DFT results

| Compound | Space group | System | Method | Remark | Result |
|---|---|---|---|---|---|
| Cu2AgPS4 | Pmn2_1, no. 31 | substitutional Te impurity at the S site (site 2 of 3), 1 out of 16 | DFT-HSE06 | - | lattice constant a 7.784 Å; lattice parameter b 6.334 Å; c lattice constant 6.286 Å; mean distance between the dopant and its 4 nearest neighbours 2.560 Å; atomic volume change ΔΩ/Ω_0 2.509 % |
| Ba2SeTe | R-3m | (11-20) surface, 9.5 Å film | PBEsol+D3 | - | valence band maximum below the vacuum level 3.76 eV |
| (010) arsenopyrite-type FeAsTe surface | - | 12.1 Å thick | DFT-PBEsol | doubtful: the gap is so narrow that the bands may be crossed or inverted | calculated bandgap energy 0.13 eV |
| In2Nb5 | C2/m, no. 12 | - | DFT-r2SCAN | - | separation of the closest pair of atoms 2.775 Å |
| Zn4BeS3Te2 | R3m, no. 160 | substitutional Ag impurity at the Zn site (site 3 of 4), x_Ag = 6.25% | DFT-r2SCAN | - | lattice constant a 3.934 Å; c lattice constant 49.28 Å; mean distance between the dopant and its 4 nearest neighbours 2.622 Å; atomic volume change ΔΩ/Ω_0 -0.028 % |
| (100) α-WNbLiO6 surface | - | 4.7 Å thick | optPBE-vdW | - | calculated lowest direct bandgap 3.707 eV |
| TiZr2S4Se2 | Cm, no. 8 | - | HSE06+D3(BJ) | doubtful: it includes the strain energy of another functional's geometry | E_f -1.61 eV atom⁻¹ |
| Cs3RbCd2Pb2 | Pm | Al substituting for Pb (8-fold site), 1 in 8 | TM | - | total spin magnetic moment of the cell 1 μB; maximum spin magnetic moment on a single atom 0.064 μB |
| Cd3STe2 | P1 | P substituting for Te (site 1 of 4), 1 in 8 | DFT-HSE06 | doubtful: it includes the strain energy of another functional's geometry | substitution energy 2.01 eV |
| TaIrZn2 | I-4m2 | neutral Zn vacancy (site 2 of 2), 32-atom cell | DFT-r2SCAN | - | calculated energy gap between occupied and unoccupied states 0.000 eV |
| BiSrBaSbO6 | R3, no. 146 | substitutional Pb impurity at the Bi site, 1 out of 4 | DFT-PBEsol | doubtful | total spin magnetic moment of the cell 0.408 μB; maximum spin magnetic moment on a single atom 0.067 μB |
| (11-20) BiInAu surface | P6_3mc, no. 186 | 9.0 Å thick | DFT-PBEsol | - | surface energy 0.39 J/m² |
| InNb6S8 | P3, no. 143 | neutral S-on-Nb antisite (site 1 of 2), 30-atom supercell, referenced to the pure elements | DFT-HSE06 | doubtful: it includes the strain energy of another functional's geometry | formation energy 3.96 eV |
| Ag8CaSr3 | C2, no. 5 | - | DFT-r2SCAN | - | E_f -0.29 eV atom⁻¹ |
| Ti4VIr3 | I4/mmm | (100) surface, 4.3 Å film | DFT-HSE06 | - | spin polarization around the Fermi energy -23.97 %; maximum spin magnetic moment on a single atom 2.685 μB |
| W4Ni3 | Cm | (010) surface, 6.6 Å film | r2SCAN+rVV10 | doubtful: it includes the strain energy of another functional's geometry | surface energy 3.24 J/m² |